Crystal & Space group & System & Theory & Remark & Result \\
\hline
a-SiO2 with an OH site density of 4.1 sites/nm² & - & reaction O-[C6H15Si]* + Ru(EtCp)2 → O-Ru(EtCp)* + [C6H15Si]EtCp (Ru(EtCp)2 = bis(ethylcyclopentadienyl)ruthenium) at a full inhibitor layer of butyl(dimethylamino)dimethylsilane (bound by SiMe2(nBu)(NMe2) + H* → SiC6H15* + C2H7N; 2.1 per nm²), less one molecule per cell,, surface cell area 1.45 nm² & optB88-vdW//r2SCAN+rVV10 & not checked against measurements; one patch of a glass that a learned potential made; the slab has a lower form & E(adsorbed products) − E(separated reactants) 1.89 eV; ΔE, separated reactants → separated products 3.39 eV \\
a-InZnO (In:Zn = 5:1) & - & In atom (neighbours O at 2.14, 2.17, 2.30 and 2.33 Å; nearest metal Zn at 2.86 Å; 2.98 Å from the defect) with the most spin in its sphere at an O vacancy (charge +1; the missing O was bonded to 3 In; nearest metals In at 2.3 Å, In at 2.4 Å, In at 2.8 Å, In at 3.0 Å and In at 3.2 Å) & LAK on r2SCAN geometries & not checked against measurements; a learned potential made the glass; it may ionize in a larger cell; the isotropic part lacks core polarization; this form is never the stable one in HSE06 & ¹¹⁵In hyperfine tensor average (Axx + Ayy + Azz)/3 4254 MHz; principal ¹¹⁵In hyperfine coupling constant of least magnitude 4183 MHz; second-strongest principal hyperfine coupling to the indium-115 nucleus 4187 MHz; principal value of A(¹¹⁵In) with the largest magnitude 4394 MHz \\
4H-SiC & P63mc, hexagonal & C interstitial, 4H polytype, charge -1, spin 1/2, about Cs symmetry, nucleus: Si with 4 C at 1.78 to 1.90 Å, 2.53 Å from the atom with the most spin, mean of 2 alike & HSE06 & the isotropic part lacks core polarization & ²⁹Si Fermi contact term -105 MHz; silicon-29 dipolar hyperfine coupling constant (A∥ − A_iso)/2 -7.39 MHz \\
oxygen vacancy (V_O) close to the interface between amorphous HfO2 and amorphous In3GaZn2O8 & - & layer: amorphous In3GaZn2O8, distance from interface 2: 3.9 Å, bonded atoms: 4 In & TASK & one site in one model; shallow levels aren't counted; the defect moves or rebonds away from this site; a lower structure may be missing & stable charge state q for any EF in the a-In3GaZn2O8 gap 2 e \\
an O vacancy near the interface of SiO2 on 4H-SiC(11-20) & - & 0.0 Å into the amorphous SiO2 from interface 1, total charge 0, reaction: Si-Si + H2O → Si-OH + H-Si & HSE06 & one path at one site in one model; an end point may not be fully relaxed; may include a change elsewhere in the stack; the path dips below its start; not checked against measurements & forward activation energy 1.21 eV; energy change of the reaction (products minus reactants) -0.34 eV \\
monoclinic HfO2 & - & Co at the Hf position, charge +1, spin 1, about C1 symmetry, nucleus: Hf with 7 O at 2.03 to 2.24 Å, 3.11 Å from the atom with the most spin & HSE06 & a lower, rearranged state exists; the ground state is unsure & spin density integrated over the atom's Voronoi cell 0.001 electrons; d-orbital spin population in the atom's PAW sphere 0.001 electrons \\
bare Cu(111) & - & reaction AlMe3 → C3H8Al* + H* (by C-H scission; AlMe3 = trimethylaluminium) at a full inhibitor layer of acetic acid (bound by AcOH → C2H3O2* + ½ H2; 6.7 per nm²), less one molecule per cell,, 1.48 nm² cell, gas at 10 Pa & transition-state theory on rev-vdW-DF2//r2SCAN+rVV10 & not checked against measurements; the inhibitors move aside, over an unknown barrier; with estimated vibrations & log10(k/s⁻¹) from the adsorbed state at 250 °C -1.3 \\
amorphous InGaZnO4 of low density (5.53 g/cm³) & - & O atom (bonded to 2 In and 1 Ga; 3.05 Å from the defect) at interstitial H (charge -1; as H on metal; nearest metals In at 1.8 Å, In at 2.0 Å, In at 3.3 Å, Zn at 3.4 Å and Ga at 3.4 Å) & HSE06 on r2SCAN geometries & such values missed their lab check; a learned potential made the glass; usually not the lowest form at this charge & electric quadrupole coupling constant C_Q of the O-17 nucleus 2.77 MHz \\